Computed values

With r²SCAN, we obtain for Sn3Ge7Si2 (Cm) (+1% biaxial strain in the (010) plane) a computed VBM–CBM gap of 0.0 eV. With r2SCAN+D3(BJ), we obtain for monoclinic C3H6N8O (P21/c) (at 4 GPa) a lowest zone-center optical phonon frequency (negative if imaginary) of 70.83 cm⁻¹. With r2SCAN+SOC, we obtain for orthorhombic Cd5FeZr6 (Immm) (at 2 GPa) a volume of 20 Å3/atom. Calculations on monoclinic Ni4Ru2WMoSi10 (C2) with OFR2 (remark: doubtful: it includes the strain energy of another functional's geometry) yield a formation enthalpy of -0.3 eV/atom. Calculations on monoclinic TaRbCs2S2Se2 (P2) with v2-sregTM yield a computed VBM–CBM gap of 2.6 eV. Calculations on trigonal Ga5InAsSb5 (P3m1) (+2.4% uniaxial strain along [0001], other dimensions held) with r²SCAN yield a mean nearest-neighbour distance of 2.640 Å, a minimum distance from Sb to its nearest neighbors of 2.669 Å and a maximum first-shell Sb–neighbour separation r_max of 2.887 Å. Calculations on orthorhombic LuGeSi (Cmcm) with r²SCAN (remark: without LO-TO splitting) yield an ω_max(Γ) of 435 cm⁻¹. Calculations on tetragonal In2Zn5S8 (I-4m2) with mBJ yield an electron band mass of 0.28 m_0. With PET-MAD-S 1.6 (machine-learned potential), we obtain for rhombohedral AuPt3As8 (R-3) (remark: without LO-TO splitting) an ω_max(Γ) of 272 cm⁻¹. Calculations on trigonal SnWZrS6 (P3m1) with LDA (remark: doubtful: it includes the strain energy of another functional's geometry) yield a formation enthalpy of -0.9 eV/atom. With HSE06, we obtain for A15 Ti3Ir (Pm-3n) (+1% uniaxial strain along [001]) a mean density of states in a window of roughly ±0.2 eV centred on EF of 0.789 states/eV per atom, an E(ε) − E(0) of -0.527 meV/atom and a uniaxial stress (tension positive) of -0.769 GPa. Calculations on Yb2O2S (P-3m1) (at 6 GPa) with DD-PBE0 (remark: 4f levels left out) yield a computed VBM–CBM gap of 4.6 eV. Calculations on trigonal Pt3NiCo2 (P3m1) with MGGAC yield a computed VBM–CBM gap of 0.0 eV. Calculations on rhombohedral NiCu2Ag3Sb2 (R3m) with LDA yield a mean density of states in a window of roughly ±0.2 eV centred on EF of 0.236 states/eV per atom. With MACE-MPA-0 (machine-learned potential), we obtain for trigonal TiSi3VC5 (P3m1) a volume of 11 Å3/atom. Calculations on YGa2AlN4 (I-4) with PBEsol yield a Debye temperature derived from elastic moduli of 484.7 K. With LDA, we obtain for antifluorite potassium hexachlororhenate(IV) (Fm-3m) (remark: not the ground state; doubtful: it includes the strain energy of another functional's geometry) a formation enthalpy of -1.4 eV/atom. When it is measured, the formation enthalpy is -1.509 eV/atom (298 K). With SevenNet-0 (machine-learned potential), we obtain for Ba2ZrS2Te2 (I4/mmm) a lowest zone-center optical phonon frequency (negative if imaginary) of 36.00 cm⁻¹. With r²SCAN, we obtain for monoclinic Ga2In2P2AsSb (C2) a volume of 26 Å3/atom. With PBEsol, we obtain for monoclinic InIrS4 (P2/m) (remark: without LO-TO splitting) an ω_max(Γ) of 440 cm⁻¹. With PET-OMAD-S (machine-learned potential), we obtain for monoclinic Nb2Zr2Ge3 (C2/m) a formation enthalpy of -0.5 eV/atom. With PBEsol, we obtain for cubic Pt7Zr (Fm-3m) (+3% uniaxial strain along [111]) a volume of 16 Å3/atom. With r²SCAN, we obtain for orthorhombic SbNO (I212121) (-4.5% uniaxial strain along [001]) a volume of 20 Å3/atom. With LDA, we obtain for tetragonal Nb2TiGe2 (P4/mbm) a mean density of states in a window of roughly ±0.2 eV centred on EF of 0.363 states/eV per atom. With r²SCAN, we obtain for monoclinic Ga4InN5 (Cm) (at 3 GPa) an electron band mass of 0.14 m_0. With r²SCAN, we obtain for monoclinic TiHf5C4N2 (C2/m) a ρ_calc of 11.90 g/cm3, a mean nearest-neighbour distance of 2.251 Å, a lattice parameter a of 16.72 Å, a length of lattice vector b of 3.225 Å, a lattice constant c of 5.581 Å and a lattice angle β of the conventional cell of 109.5 °. With N12, we obtain for cubic CrRb3Te4 (I-43m) a mean density of states in a window of roughly ±0.2 eV centred on EF of 0.553 states/eV per atom, a spin polarization around the Fermi energy of 99.66 % and a maximum spin magnetic moment on a single atom of 1.229 μ_B. Calculations on trigonal TlSrO6I (P312) with PBEsol yield an arithmetic mean of the Voigt and Reuss shear moduli of 33.90 GPa, a Hill Young's modulus EH of 89.36 GPa, a stiffness matrix element C11 of 169.5 GPa, a stiffness matrix element C12 of 100.3 GPa, a stiffness matrix element C13 of 47.34 GPa and a stiffness matrix element C33 of 84.24 GPa. With MS-PBEl, we obtain for trigonal MoSiO2 (P3m1) (at 4 GPa) a mean density of states in a window of roughly ±0.2 eV centred on EF of 0.293 states/eV per atom and an average Fermi velocity of 5.969 10⁵ m/s. With PET-OMat-S (machine-learned potential), we obtain for tetragonal Zn6CuMn (P4/mmm) (+2% biaxial strain in the (001) plane) a volume of 14 Å3/atom. With LDA, we obtain for tetragonal Zn2Cd2MgO5 (I-4m2) a volume of 13 Å3/atom. With PBEsol, we obtain for tetragonal GaInAg2Pt4 (P4/mmm) (+1% biaxial strain in the (001) plane) a mean density of states in a window of roughly ±0.4 eV centred on EF of 0.284 states/eV per atom, an E(ε) − E(0) of 1.511 meV/atom and an average in-plane stress (σxx + σyy)/2 (tensile > 0) of 1.493 GPa.